Computed values

Compound & Symmetry & System & Method & Remark & Result \\
\hline
rhombohedral K3WO3F3 & R3 & - & DFT-PBEsol & - & incompressibility 35 GPa \\
tetragonal W4CuGa & I422 & - & MACE-MPA-0 (machine-learned potential) & - & G_Hill 84.05 GPa; Young's modulus E in the Hill approximation 230.4 GPa; C11 371.2 GPa; C12 275.1 GPa; C13 240.5 GPa; C33 423.8 GPa \\
cubic Pd2AuSn & Fm-3m & - & DFT-r2SCAN & - & volumetric mass density 13.04 g/cm³; mean nearest-neighbour distance 2.796 Å; a-axis length 6.457 Å; mean Au-site bond distance (CN = 8) 2.796 Å \\
rhombohedral Ge3TeSe8 & R-3m & - & r2SCAN+rVV10 & - & volumetric mass density 5.610 g/cm³; mean nearest-neighbour distance 2.598 Å; a-axis length 7.351 Å; cell parameter along the c axis 18.54 Å; mean Ge-site bond distance (CN = 6) 2.586 Å \\
V4GaGe & P4/mmm & -1% biaxial strain in the (001) plane & DFT-HSE06 & without LO-TO splitting & ω_max(Γ) 365 cm^-1 \\
monoclinic Pb2Sn2TeS2Se & Cm & - & PET-OMAD-S (machine-learned potential) & - & isotropic aggregate V_S 1.807 km s⁻¹; Θ_D (elastic) 199.6 K \\
trigonal Ce2N2Se & P-3m1 & - & DFT-HSE06 & - & formation energy per atom -1.9 eV/atom \\
tetragonal Sc3CuNi2 & P4/mmm & - & DFT-HSE06 & - & DOS near E_F (about ±0.2 eV) 0.516 states/eV per atom \\